Ru$_{2}$C (#58) by r²SCAN → heat of formation 0.29 eV atom⁻¹
CrFe$_{4}$ (#139) by SCAN (remark: doubtful: it includes the strain energy of another functional's geometry) → heat of formation -0.01 eV atom⁻¹